| compound | symmetry | case | theory | ionization potential [eV] |
|---|---|---|---|---|
| tetragonal Zn2SnGeAs4 | I-4, No. 82 | (001) facet, terminated by a half layer of As, with ZnGe beneath, from the bulk band edges | r²SCAN | 5.17 |
| monoclinic Cu2Al2Te3Se | C2, No. 5 | (20-1) facet, Te-terminated, with Al beneath, from the bulk band edges | r2SCAN+rVV10 | 5.00 |